First-principles data

Calculations on bis(ethylcyclopentadienyl)ruthenium adsorbed on a full inhibitor layer of N,N-dimethylaniline (bound by PhNMe2 → C8H10N* + ½ H2; 1.9 per nm²) on bare Ru(0001) (1.57 nm² cell) with r2SCAN+rVV10 yield a shortest distance from the molecule's C to an inhibitor's H of 2.57 Å, a height of the precursor Ru atom above the topmost heavy atom of the undisturbed layer of 2.6 Å and an adsorbate net charge from Bader analysis of -0.01 e.
With HSE06 on r2SCAN geometries, we obtain for an O atom (bonded to 4 In; 3.40 Å from the defect) at an O vacancy (charge 0; the missing O was bonded to 3 In; nearest metals In at 1.5 Å, In at 1.8 Å, In at 3.0 Å, In at 3.6 Å and In at 3.7 Å) in In₂O₃ in the amorphous phase (remark: such values missed their lab check; a learned potential made the glass) a nuclear quadrupole coupling constant C_Q of ¹⁷O of -4.01 MHz.
Calculations on Al in place of one Co atom 0.2 Å below the Al/Co-terminated CoAl(110) surface with RPBE on rescaled rev-vdW-DF2 geometries (remark: the same calculation in rev-vdW-DF2 missed its lab check on pure metals) yield an E_f(Al_Co) vs. solid Al and FM bulk Co of -0.04 eV and an impurity segregation energy, E(this site) − E(same site type 4.1 Å deep) of -1.67 eV.
With DFT (PBEsol), we obtain for perovskite SrHfO3 ((111) film at 0% biaxial strain, space group Pnma, pseudocubic axes a ≤ b ≤ c, single domain at 0 K and fixed strain) (remark: not checked against measurements) an average total (electronic + ionic) dielectric constant of 30.3, a static ε_r perpendicular to the film surface of 31.5, an ε_a(0) of 31.3, a static ε_r along b of 29.8 and a static dielectric tensor component ε_cc of 29.8.
Calculations on an O atom (neighbours Ga at 1.85 Å (which has 3 O), In at 2.26 Å (6 O), In at 2.35 Å (6 O), In at 2.51 Å (7 O); 3.23 Å from the defect) at an O vacancy (charge +1; the missing O was bonded to 3 In and 1 Ga; nearest metals In at 1.9 Å, Ga at 2.0 Å, In at 2.7 Å, In at 2.7 Å and In at 3.6 Å) in amorphous InGaZnO_x (In/Ga/Zn molar ratio 3/1/1) with r2SCAN meta-GGA (remark: a learned potential made the glass; this form is never the stable one in HSE06) yield a s-projected atomic spin population (PAW sphere) of 0.003 electrons and an on-site p spin magnetisation within the PAW radius of 0.041 electrons.
Calculations on the Liᵢ defect in alpha-Ga₂O₃ (charge state +1, free-carrier scattering neglected, defect concentration 1 × 10²⁰ cm⁻³, directionally averaged) with PBEsol (partly with r2SCAN force constants) + T-matrix and Boltzmann transport (remark: the same calculation in r2SCAN missed its lab check on dopants that give free carriers; the defect's scattering is probably a little low) yield a relative lowering of the 300 K lattice thermal conductivity of 6.5 % and a Δ(1/κ) at 300 K of 4.6 m K/kW.
With HSE06 ΔSCF on r2SCAN+rVV10 geometries, we obtain for a surface Hf atom (bonded to 6 O, and to Br of the adsorbate; 1.8 Å below the adsorbate-free surface's top heavy atom) beside the adsorbed product of the step O-H* + O-HfBr3* → (O)2HfBr2* + HBr (earlier: HfBr4 binds at O-H and loses Br as HBr) on hydroxylated monoclinic HfO2(-111), with 2.3 terminal OH and 2.3 bridging OH per nm² (coverage 0.76 per nm²) (remark: its lab check passed, but had no case like this; the product may have lower forms; less sure for a transition metal in a compound) a Hf 4f7/2 CLS relative to the substrate component of 0.10 eV.
With r2SCAN meta-GGA, we obtain for antipolar orthorhombic (Pbca) ZrO2 with Ce on 6.25% of the cation sites (clamped to the polar phase's (111) plane at -3% biaxial strain, in its own lowest orientation, one quasi-random Zr30Ce2O64 cell) (remark: not checked against measurements) a calculated electronic band gap (counting any defect levels) of 2.62 eV.
With r2SCAN-D4//PBE0-D3(BJ), we obtain for gaseous NbF an energy of the broken-symmetry triplet relative to the quintet of 56.7 kJ/mol.
Calculations on acetylacetone (enol) adsorbed on Si(100)-(2×1), with one H on each dimer atom (coverage 0.85 per nm², reacted: C5H9O2 (with H from the surface, on Si)) with rev-vdW-DF2//r2SCAN+rVV10 (remark: not checked against measurements; other products may be lower) yield a reactive chemisorption energy, gas-phase reference (negative = exothermic) of -1.04 eV.
Calculations on dichlorobis(cyclopentadienyl)hafnium adsorbed on a full inhibitor layer of butanethiol (bound by BuSH → C4H9* + S* + ½ H2; 2.7 per nm²), less one molecule per cell, on bare W(110) surface (simulation cell cross-section 1.48 nm²) with r2SCAN+rVV10 (remark: not checked against measurements; the inhibitors move aside, over an unknown barrier) yield an adsorption energy of the intact molecule, negative when bound of -0.93 eV.
With rev-vdW-DF2, we obtain for SiFN(CH₃)₂ surface species on an MoSi₂(112) slab (tetragonal, Si-terminated) (remark: the surface itself rearranges) a net adsorbate charge (Bader partitioning of the electron density) of -0.42 e, a change in work function due to adsorption of one adsorbate per 1.24 nm² of -0.56 eV and a largest harmonic frequency of the adsorbed species of 3031 cm⁻¹.
With HSE06 on r2SCAN geometries, we obtain for an In atom (bonded to 6 O at 2.12 to 2.43 Å) in amorphous In-Ga-Zn oxide (In:Ga:Zn = 2:3:1) (defect-free, quenched sample 1) (remark: such values missed their lab check, which had only other elements; a learned potential made the glass) a ¹¹⁵In quadrupolar coupling constant C_Q of 110 MHz.
With r2SCAN+rVV10 + harmonic transition-state theory on rescaled rev-vdW-DF2 geometries and vibrations, we obtain for outward transport of oxygen atoms at the NiSi₂ (111) facet terminated by silicon (initial state: most stable subsurface site down to 2.58 Å, final state: most stable surface site, 2.0 O atoms nm⁻²) (remark: not checked against measurements) a log₁₀ rate constant (s⁻¹) at 200 °C of 0.7, a log₁₀ rate constant (s⁻¹) at 300 °C of 2.9 and a log₁₀ rate constant (s⁻¹) at 400 °C of 4.4.
With ωB97M-V//ωB97X-D3(BJ), we obtain for gaseous Pd(acac) (name: (acetylacetonato)palladium) (remark: not checked against measurements) an adiabatic ionization potential of 7.66 eV, an EA_vert of 0.42 eV, an AEA of 0.83 eV and a VDE (anion) of 1.38 eV.
With DFT (PBEsol), we obtain for lead-doped tetragonal Hf₀.₅Zr₀.₅O₂ (space group P42/nmc) with Pb on 6.25% of its cation sites and compensating vacancies on 3.12% of its O sites (cell and ions relaxed to zero stress, single Hf₁₅Zr₁₅Pb₂O₆₂ SQS cell) (remark: not checked against measurements; the tetragonal cell is distorted, and is tetragonal only on average) a mean electronic dielectric constant of 5.42.